DFT results

Task: estimate the HSE result for Sr on In's site in InAl3P4 in P-43m (an ordered alloy).
Answer: distance from the Sr atom to its nearest neighbour, P (charge -1) 2.77 Å and displacement of the Sr atom from the lattice site (charge -1) 0.04 Å